First-principles data

Si$_{46}$N$_{32}$C$_{26}$H$_{28}$ model of a-SiCN:H at 21 at% H, one Ne atom, saddle point at one cell's bottleneck, ring of 6 Si + 3 C + 3 N, center 0.69 Å from the closest atom of the pristine glass, closest contact d(Ne–H) = 2.15 Å / r2SCAN+rVV10 (remark: the glass is a bond-switching model; bonds of the glass change) / atoms-in-molecules (AIM) charge on neon -0.07 e / largest shift in position of a host atom 1.70 Å / strain energy E$_{strain}$ of the host glass 0.83 eV / strain energy still stored in the matrix after removal of the gas species 0.35 eV
TiCl$_4$ on the TiN(111) surface passivated by a complete layer of NH where the next N layer would be, intact molecule, surface coverage 1.08 nm^-2 / vdW-DF2 (remark: not checked against measurements; an idealized termination) / energy of adsorption, negative when adsorption is favorable -1.00 eV
β-Si$_3$N$_4$(0001) substrate with reactive-site densities of 6.0 NH$_2$/nm² and 6.0 NH/nm², reaction N-H* + SiMe2(NMe2)2 → N-SiMe(NMe2)2* + CH4 (first ligand exchange), periodic surface cell, 1.50 nm² / HSE06-D3(BJ)//r2SCAN+rVV10 (remark: not checked against measurements) / ΔE$_{ads}$ before reaction (negative if bound) -0.65 eV / overall reaction energy, from separated reactants to separated products -1.18 eV / E$_{rxn}$ with the gaseous product still adsorbed, relative to the separated reactants -1.38 eV / E$_{des}$ (product) 0.21 eV
the gas-phase dissociative ionization e⁻ + SbOBr2 → SbBr2 + O⁺ + 2 e⁻ / PBE0-D3(BJ)//ωB97X-D3(BJ) (remark: not checked against measurements) / thermochemical reaction threshold ΔE(0 K) 16.72 eV
elementary step SiC_ads → C$_{ads}$ + Si_ads at the Al-terminated Al$_3$Ti(110) surface / r2SCAN+rVV10//rev-vdW-DF2 (remark: the same calculation in rev-vdW-DF2 missed its lab check) / reaction barrier measured from the adsorbed reactant 1.16 eV
the gas-phase reaction WCl5 + SiH(OSiH3)3 → WHCl4 + SiCl(OSiH3)3, second reactant: a molecular model of a hydride; surface modeled: silica / ωB97X-D3(BJ) / bond length r(W–Cl) (reactant 1, reacting bond) 2.30 Å / Mayer's bond order for the reacting tungsten-chlorine bond in the first-listed reactant 1.10 / first reactant's Hirshfeld charge on tungsten 0.51 e / R_Si–H (reacting bond in reactant 2) 1.47 Å / Mayer bond order (MBO) of the reactive Si–H bond in the second reactant 0.97 / partial atomic charge (Hirshfeld) on the reacting silicon of the second reactant 0.56 e
gaseous GaMe2(NMe2), name: (dimethylamido)dimethylgallium / ωB97M-V//ωB97X-D3(BJ) (remark: the ion is at best metastable) / excess-electron orbital RMS radius (optimised anion) 2.5 Å
zinc blende GaSb, Cl$_{i}$, under the most favourable growth conditions for the dopant, Δμ_Cl = -1.68 eV relative to the elemental phase / r2SCAN+rVV10 with HSE06 band edges (remark: an unsure finite-size correction; a lower state may be missing; not checked against measurements) / formation energy in the -1 charge state with the Fermi level at the valence band maximum 2.97 eV
Sn at the Σ19 (116)[1$\bar{1}$0] symmetric tilt grain boundary in bcc Mo, 1 solute atom per 0.61 nm² / DFT-PBEsol (remark: the same calculation in r2SCAN missed its lab check) / solute segregation energy to the lowest-energy site from a substitutional site in bulk Mo (negative if bound) -1.18 eV
amorphous Ta$_2$O$_5$ with 4.7 OH per 100 Å² of surface, tricarbonyl(trimethylenemethane)ruthenium adsorbed, simulation cell cross-section 1.27 nm² / r2SCAN+rVV10 (remark: one patch of a glass that a learned potential made; the slab has a lower form) / change in the cell's dipole moment on adsorption (positive if its positive end points outward) -0.06 e Å / ΔZPE for adsorption 0.03 eV / harmonic-limit adsorption entropy at 250 °C, 1 bar -183 J/(mol K)
gaseous RhF(CO)2⁺, cation of: dicarbonylfluororhodium / ωB97M-V//ωB97X-D3(BJ) / spin multiplicity of the ground state 2
amorphous 2:1:1 indium-gallium-zinc oxide, In atom (with a share of the trapped electrons; neighbours O at 2.12, 2.20, 2.27, 2.31 and 2.48 Å; nearest metal In at 2.91 Å; 4.33 Å from the defect) at interstitial H (charge -1; as a hydroxyl; nearest metals Zn at 2.1 Å, Zn at 2.3 Å, Ga at 2.3 Å, In at 2.7 Å and In at 3.0 Å) / r2SCAN ΔSCF (remark: not checked against measurements; a learned potential made the glass; it may ionize in a larger cell; metals trap two of the electrons, and in HSE06 such forms are almost never as stable as charge +1; without the cell's charged background, about 0.2 eV higher per unit of positive charge) / In 3d XPS binding energy shift vs. the mean over In atoms in the defect-free film -0.96 eV